compound; space group; case; functional; remark; ⁹¹Zr isotropic hyperfine coupling constant [MHz]
ordered Hf0.5Zr0.5O2; Pc, no. 7; defect pair of a scandium dopant on a hafnium site and a strontium dopant on a hafnium site, polar orthorhombic phase, Hf and Zr in alternate (001) planes, charge 0, spin 1/2, about C1 symmetry, nucleus: Zr with 7 O at 2.02 to 2.32 Å, 2.12 Å from the atom with the most spin; PBEsol on HSE06 geometries; "a lower, rearranged state exists; the isotropic part is numerically unsure by about 3 MHz; the isotropic part lacks core polarization"; 10.5
monoclinic ZrO2; -; defect pair of a chlorine dopant on an oxygen site and a gallium dopant on a zirconium site, charge -1, spin 1/2, on the O site with 3 Zr at a mean 2.09 Å, about C1 symmetry, nucleus: Zr with 7 O at 2.03 to 2.32 Å, 3.97 Å from the atom with the most spin; PBEsol on HSE06 geometries; "hardly checked against measurements for such a metal; this charge is never the stable one; much of the isotropic part may be the PAW potential's error; the isotropic part is numerically unsure by about 3 MHz; the orbital term is left out, and may be large; the isotropic part lacks core polarization"; 6.00
ZrSiO4; I41/amd, no. 141; defect pair of a fluorine dopant on an oxygen site and a phosphorus dopant on a silicon site, charge +1, spin 1/2, about Cs symmetry, nucleus: Zr with 7 O at 2.11 to 2.27 Å and 1 F at 2.23 Å, 3.53 Å from the atom with the most spin; r2SCAN on HSE06 geometries; "this charge is never the stable one; the isotropic part is numerically unsure by about 3 MHz; the isotropic part lacks core polarization; in a test radical the isotropic part was over 25% off the all-electron value"; -8.94
A-La2O3; -; defect pair of a zirconium dopant on a lanthanum site and an oxygen vacancy, charge -2, spin 3/2, on the O site with 4 La at a mean 2.39 Å, about C3v symmetry, nucleus: Zr with 3 O at 2.06 Å, part of the defect, 3.42 Å from the atom with the most spin; PBEsol on HSE06 geometries; "hardly checked against measurements for such a metal; the isotropic part is numerically unsure by about 3 MHz; the isotropic part lacks core polarization"; 34.3